## Cu2ZnGeS2Te2 (Fmm2), Bi substituting for Ge, 1 in 4
r2SCAN+D3(BJ) results
density of states within about 0.4 eV of the Fermi level: 0.254 states/eV per atom

## TaW7 (Pm-3), Mn substituting for W (14-fold site), 7.14% Mn
r²SCAN results
density of states within about 0.4 eV of the Fermi level: 0.507 states/eV per atom

## TaSn2 (P6_422)
r2SCAN+SOC results
density of states within about 0.2 eV of the Fermi level: 0.463 states/eV per atom

## Pd8CrCu23 (P4/mmm)
r²SCAN results
density of states within about 0.4 eV of the Fermi level: 0.366 states/eV per atom
largest spin moment on one atom: 3.487 μB

## TaNbCrFe (P4mm), (110) slab, 8.6 Å slab
HSE results
remark: doubtful
work function: 4.56 eV

## CuNi2AlTe4 (I-4)
PET-OMat-S (machine-learned potential) results
formation energy: -0.17 eV/atom

## TiMn2S6 (P-3m1), neutral antisite Ti on the Mn sublattice (Ti_Mn), 36-site supercell, all Δμ = 0 relative to the elemental phases
N12 results
remark: doubtful: it includes the strain energy of another functional's geometry
formation energy: -2.14 eV

## HgIn4Sb4Se (Cm)
GGA-PBEsol results
lattice constant a: 7.888 Å
lattice constant b: 4.619 Å
lattice constant c: 18.64 Å
density: 6.048 g/cm³
mean distance to the nearest neighbour: 2.756 Å
mean distance from Hg to its 4 nearest neighbours: 2.780 Å

## Ni6ZnAl8 (R-3), Cu at the Al position (Cu_Al) (11-fold site), substituted fraction x = 1/16
MACE-MPA-0 (machine-learned potential) results
substitution energy: 1.31 eV

## HfRuNiSi2 (I-4m2), neutral antisite Ni on the Hf sublattice (Ni_Hf), 25-site supercell, all Δμ = 0 relative to the elemental phases
SevenNet-0 (machine-learned potential) results
formation energy: 2.83 eV

## RuB (I4_1md)
PET-OMAD-S (machine-learned potential) results
formation energy: -0.31 eV/atom

## BaY3Ru (P6_3/mmc)
optB88-vdW results
density of states within about 0.4 eV of the Fermi level: 0.999 states/eV per atom

## ZnHfN2 (R-3m), (10-10) surface, 9.5 Å film
GGA-PBEsol results
surface energy: 2.13 J/m2

## InAl2Se3 (C2/m)
PET-OMAD-S+D3(BJ) (machine-learned potential) results
volume: 24.4 Å³/atom

## Nb4MoGe3 (I4/mcm), (101) surface, 11.3 Å film
HSE results
density of states within about 0.2 eV of the Fermi level: 0.359 states/eV per atom

## BiIn2GaS6 (P2_1/m), (010) slab, 3.8 Å slab
r²SCAN results
surface energy: 0.20 J/m2

## Mg2VI6 (C2/m), 2D sheet, 1 ML
r2SCAN+D3(BJ) results
computed band gap: 2.32 eV

## K2CdSnS4 (I-42m), (001) slab, 13.4 Å slab
HSE results
computed band gap: 1.14 eV
expt.: bulk K2CdSnS4 (monoclinic): band gap 2.2 eV

## MoAl (Fd-3m)
v2-sregTM results
density of states within about 0.2 eV of the Fermi level: 0.270 states/eV per atom

## Sc2TiZnN (P4/mmm)
vdW-DF3-opt2 results
density of states within about 0.4 eV of the Fermi level: 0.617 states/eV per atom

## V4InC2Sb (P-6m2), (11-20) slab, 4.6 Å slab
GGA-PBEsol results
density of states within about 0.2 eV of the Fermi level: 0.774 states/eV per atom

## YHf5N6 (C2/m), (010) slab, 4.8 Å slab
r²SCAN results
density of states within about 0.2 eV of the Fermi level: 0.621 states/eV per atom

## MgLa2FeSe5S (P1)
GGA-PBEsol results
volume: 22.2 Å³/atom

## FePd6Zn5 (C2/m), (100) slab, 6.5 Å slab
HISS results
work function: 4.62 eV